Calculated properties

Crystal  System  Functional  Remark  Mean F-W ICOHP (added F bonded to 1 W) [eV]  Mean F-W bond order ICOBI (added F bonded to 1 W)
bare W(100) following fluorine adsorption, 7.5 × 10¹⁴ cm⁻² F added  simulation cell with a 0.80 nm² cross-section parallel to the surface  r²SCAN+rVV10  from a provisional projection; r2SCAN+rVV10's magnetism here may be an artefact  -6.34  0.72